Calculated properties

When R-3 CrCl3(0001) on P63/mmc WSe2(0001) is calculated with r2SCAN+rVV10 with HSE06 band edges, the valence offset (film less substrate) is -3.15 eV and the conduction offset (film less substrate) is -0.651 eV.
We ran r2SCAN+rVV10 with HSE06 band edges on a cubic Si(100)/monoclinic SrGa4O7(110) junction and found that its valence offset (film less substrate) is 3.45 eV and its conduction offset (film less substrate) is 0.187 eV.
We ran r2SCAN+rVV10 with HSE06 band edges on a tetragonal AgInS2(110)/tetragonal CdSnP2(110) junction and found that its valence offset (film less substrate) is -0.474 eV and its conduction offset (film less substrate) is -0.219 eV.
We ran r2SCAN+rVV10 with HSE06 band edges on a grossite CaAl4O7(110)/tetragonal BiOF(001) junction and found that its valence offset (film less substrate) is 0.226 eV and its conduction offset (film less substrate) is 1.90 eV.